Simulation summary

Al2CdO4 (space group P-42m) was studied in r²SCAN, where its volume equals 13 Å³/atom.

Within r²SCAN, Si3C2Ge (space group Cm) (+1.5% biaxial strain in the (001) plane) is found to have a mean density of states in a window of roughly ±0.4 eV centred on EF of 0.123 states/eV per atom.

Within LDA, Pt2Sc3Mg (space group P4/mmm) is found to have a mean density of states in a window of roughly ±0.2 eV centred on EF of 0.753 states/eV per atom.

α-Zn3P2 (-2% biaxial strain in the (001) plane) was studied in HSE, where its strain perpendicular to the (001) plane equals 1.897 %.